Computed values

At the r2SCAN+rVV10 level, C12H12N6O8 (P21/c) shows an E(VB) − E(VB−1) of 0.00 eV.
At the DFT (r2SCAN) level, Sr2CeHfO6 (P21/c) shows an E(VB) − E(VB−1) of 0.00 eV.